We ran PBEsol ΔSCF on r2SCAN+rVV10 geometries on an I atom (bonded to 3 Rh of the surface) of reacted TiI4 (split into I3Ti (on Rh) and I (on Rh)) on clean Rh(111) (surface coverage 1.01 nm⁻²) (remark: not checked against measurements; other products may be lower) and found that its core-level I 3d5/2 binding-energy shift (relative to I bonded to Ti in gaseous titanium tetraiodide, after adding the adsorbate-free surface's work function) is -1.11 eV.
When an I atom (bonded to Ti of the surface; one of 4 alike) of intact adsorbed SiI4 on bare TiN(100) surface (surface coverage 0.86 nm⁻²) is calculated with RPBE ΔSCF on r2SCAN+rVV10 geometries (remark: not checked against measurements; partly dissociated, with a bond stretched by over 18%; at best metastable, as a reacted form is lower), the core-level I 3d5/2 binding-energy shift (relative to I bonded to Si in gaseous SiI4, after adding the adsorbate-free surface's work function) is -4.67 eV.